With r2SCAN+rVV10, we obtain for rutile TiO2 with 1 O replaced by S in a supercell of 16 formula units (stress-free, space group Fmm2, the ideal rutile cell's axes a ≤ b) (remark: not checked against measurements; the rutile cell can't hold a distortion that may lower it; undoped rutile TiO2 comes out much too soft; includes local shifts around the defects) a mean polar off-centring of titanium along the a axis of 0.014 Å, an average b-axis polar displacement of titanium atoms of 0.014 Å and an average c-axis polar displacement of titanium atoms of 0.000 Å.